First-principles data

With r2SCAN meta-GGA, we obtain for a (001)-oriented Mg5Pt6Hg surface (space group P4/mmm) an adsorption energy of SH by r2SCAN of -0.51 eV.